InVSe$_{2}$ (P-6m2) / DFT (LDA) / V/N 20.2 Å³ per atom
MgHg$_{2}$ZnS$_{4}$ (R3m) / DFT (r2SCAN) (remark: without LO-TO splitting) / highest-frequency Γ mode without LO–TO splitting 371 cm^-1
Mn$_{2}$RuSi (Pmmm) / PET-OMat-S (machine-learned potential) (remark: without LO-TO splitting) / highest-frequency Γ mode without LO–TO splitting 357 cm^-1
CuSi (Immm) / DFT (PBEsol) / average DOS within approximately ±0.2 eV of the Fermi level 0.258 states/eV per atom / mean Fermi velocity ⟨v$_{F}$⟩ 8.453 10⁵ m/s
Ba4Mg3ZnAl2 (Cm) / DFT (r2SCAN) / D$_{calc}$ 3.631 g/cm^3 / average nearest-neighbour interatomic distance 3.117 Å / unit cell dimension a 7.861 Å / cell length b 11.25 Å / lattice parameter c 7.854 Å / β (conventional cell) 102.4 degrees
InAlB$_{2}$Sb$_{3}$P (Pmm2) / PET-MAD-S 1.6 (machine-learned potential) / V/N 22.3 Å³ per atom
Sn$_{2}$PtWS$_{3}$Se$_{5}$ (Pm) / r2SCAN+rVV10 (remark: doubtful: it relaxed to a cell whose proportions differ from the given one's by over 8%) / calculated bandgap energy 0.00 eV
MgCN$_{2}$ (magnesium carbodiimide) (R-3m) / DFT (PBEsol) / V/N 10.8 Å³ per atom
TlIn$_{3}$H$_{4}$O$_{4}$ (P1) / rVV10 / softest optical mode frequency at q = 0 (negative if unstable) 36.21 cm^-1
InAlBi$_{2}$ (Pmmn) / optB86b-vdW (remark: doubtful: it includes the strain energy of another functional's geometry) / E$_{f}$ 0.08 eV per atom
PtAu$_{3}$ (P-6m2) / DFT (PBEsol) / ρλ figure of merit for basal-plane transport 8.021 10⁻¹⁶ Ω m² / c-axis resistivity–mean free path product 12.12 10⁻¹⁶ Ω m²
YPd$_{2}$B$_{2}$C (yttrium palladium borocarbide) (I4/mmm) / MS2 / V/N 12.5 Å³ per atom
Pt3B (P6322) / DFT (PBEsol) / calculated bandgap energy 0.00 eV
WPtAg (P4/nmm), +1.2% isotropic strain within the (001) plane / DFT (PBEsol) / average DOS within approximately ±0.2 eV of the Fermi level 0.394 states/eV per atom / E(ε) − E(0) 5.271 meV atom⁻¹ / average in-plane stress (tensile positive) 4.388 GPa
Mo$_{3}$Rh$_{2}$Co (P-6m2), at a pressure of 4 GPa / PBEsol+SOC / total magnetic moment per atom 0.00 μB per atom
Cd$_{3}$Hg$_{2}$S$_{5}$ (R3m) / MS0 / V/N 25.8 Å³ per atom
Ca$_{4}$Po$_{3}$Te (Pm-3m), +2.4% isotropic strain within the (001) plane / AK13 / average ε$_{∞}$ 5.888 / static refractive index n(0) averaged over directions 2.426
Si$_{3}$Ge$_{2}$Sn (P3m1), -2.4% uniaxial strain parallel to [0001] / hybrid DFT (HSE06) / average lateral strain 0.411 %
V$_{2}$MoZn (Immm) / DFT (PBEsol) / unit cell dimension a 4.255 Å / cell length b 4.254 Å / lattice parameter c 6.022 Å / D$_{calc}$ 8.019 g/cm^3 / average nearest-neighbour interatomic distance 2.606 Å / average bond length from Zn to its 8 closest atoms 2.606 Å
RbNaMgO2 (C2/c) / hybrid DFT (HSE06) (remark: without LO-TO splitting) / highest-frequency Γ mode without LO–TO splitting 568 cm^-1
PtPbBiO$_{6}$ (P312), -1.2% isotropic strain within the (0001) plane / SevenNet-0 (machine-learned potential) / E(ε) − E(0) 2.240 meV atom⁻¹ / average in-plane stress (tensile positive) -1.998 GPa
BeCd$_{2}$Te$_{3}$ (P3m1) / hybrid DFT (HSE06) / calculated direct gap E$_{g}$,dir 1.902 eV
Al4CN2O (I-42m), at 9 GPa / PET-OMAD-S (machine-learned potential) / V/N 10.4 Å³ per atom
SrNiGeN (P4/nmm) / r2SCAN+rVV10 / calculated bandgap energy 0.00 eV
Zn$_{2}$SnTe$_{2}$Se$_{2}$ (P2), at a pressure of 6 GPa / hybrid DFT (HSE06) (remark: doubtful: the k-points may have missed a band edge, or a crossing of bands) / calculated bandgap energy 0.48 eV
ZrTiLiIn (P4mm) / MACE-MPA-0 (machine-learned potential) / modulus of rigidity (Hill average) 24.30 GPa / Hill Young's modulus E$_{H}$ 65.12 GPa / C11 71.23 GPa / C12 59.56 GPa / C13 69.59 GPa / C33 96.24 GPa
Cu2TiTe3 (Imm2) / hybrid DFT (HSE06) (remark: doubtful) / hole effective mass (harmonic mean over directions) 0.506 m₀
GeZrSnO$_{6}$ (Cm) / DFT (r2SCAN) / total (electronic + ionic) dielectric constant 16.1
BeCN$_{2}$ (I-4m2), at a pressure of 2.5 GPa / TPSS / V/N 9.4 Å³ per atom
HfFe$_{4}$Pd (F-43m), [110], [001] shear strain component = +6.75% / DFT (r2SCAN) / average nearest-neighbour interatomic distance 2.525 Å / d$_{min}$(Hf–first shell) 2.788 Å / longest Hf bond length in the first coordination shell 3.084 Å
SiGe (Pnnm) / GFN1-xTB (tight binding) / V/N 23.2 Å³ per atom
Pb$_{4}$Sn$_{2}$S$_{2}$TeSe$_{3}$ (C2) / hybrid DFT (HSE06) / E$_{f}$ -0.48 eV per atom